Calculated properties

[DFT (r2SCAN)] GdLuS3 (Cmcm): bulk/shear modulus ratio = 2.74, longitudinal sound velocity v_L = 4.41 km/s, transverse sound velocity = 2.18 km/s, average speed of sound = 2.45 km/s, T_D = 259 K, minimum phonon thermal conductivity = 0.62 W/(m K)
[r2SCAN+U] FePdSbO6 (P-31c): principal component of the electric field gradient at the iron site = -0.45 ×10²¹ V/m², EFG asymmetry parameter η at the Fe site = 0.00, principal component of the electric field gradient at the antimony site = 5.36 ×10²¹ V/m², EFG asymmetry parameter η at the Sb site = 0.00, magnitude of the Sb quadrupole coupling constant = 70.3 MHz, maximum antimony nuclear quadrupole resonance (NQR) frequency = 21.1 MHz
[r2SCAN+rVV10] cuprous mercuric iodide (P-42m): distance between the nearest copper and iodine atoms = 2.60 Å, distance between the nearest mercury and iodine atoms = 2.82 Å
[DFT (r2SCAN)] NaLiTcF6 (P-31c): magnitude of the Li quadrupole coupling constant = 0.028 MHz, maximum lithium nuclear quadrupole resonance (NQR) frequency = 0.014 MHz, principal component of the electric field gradient at the technetium site = 2.18 ×10²¹ V/m², EFG asymmetry parameter η at the Tc site = 0.00, magnitude of the Tc quadrupole coupling constant = 6.81 MHz, maximum technetium nuclear quadrupole resonance (NQR) frequency = 1.13 MHz